First-principles data

MoTeO6 in Pmn21, #31 (-1% equibiaxial strain in (010)) was studied in rev-vdW-DF2, where its largest O–ligand distance in the first coordination shell equals 1.991 Å and its strain along the (010) plane normal equals 1.244 %.
ordered Mg0.25Cd0.25Zn0.5O in Amm2, #38 (+1.2% equibiaxial strain in (001)) was studied in GGA-PBE, where its largest O–ligand distance in the first coordination shell equals 2.261 Å and its strain along the (001) plane normal equals -1.165 %.